r2SCAN gives a S–vacancy defect pair (S_O–V_O) in zincite (zinc oxide) (net magnetization 0 μB (q = +2), 1 μB (q = +1), metastable geometry for q = +1) (remark: one charge is never the lowest (negative U); such barriers missed their lab check, and real ones can be far lower) a classical hole-capture energy barrier from the crossing of the configuration-coordinate curves, initial charge +1 of 0.01 eV.
PBEsol gives the (7 11 9) face of TiN (titanium nitride) (#225) (stepped surface vicinal to N-ended (111), unreconstructed, first excited edge termination in PBEsol at mid-range μ, 2-fold coordinated N as least-coordinated atom, stoichiometric edge) (remark: not checked against measurements) an electron work function of 6.6 eV.
r2SCAN+rVV10 on rescaled rev-vdW-DF2 geometries predicts that Al in place of one Ta atom 3.7 Å below the N-terminated ε-TaN(10-11) surface (remark: the same calculation in rev-vdW-DF2 missed its lab check on pure metals) has a substitution energy E_sub (Al on the Ta site, elemental solid reference states) of 1.94 eV.
HSE06 on r2SCAN geometries gives an H atom (neighbours Zn at 1.62 Å (which has 3 O), In at 1.97 Å (6 O); nearest O at 2.52 and 2.67 Å) at an O vacancy holding one H (charge 0; as H on metal; the missing O was bonded to 2 In and 2 Zn; nearest metals In at 2.0 Å, Zn at 2.1 Å, Zn at 2.3 Å, In at 2.6 Å and Zn at 2.7 Å) in a-InZnO (In:Zn = 1:3) (remark: a learned potential made the glass; it may ionize in a larger cell; this form is never the stable one in HSE06) a site-projected s spin magnetisation (PAW sphere) of 0.003 electrons.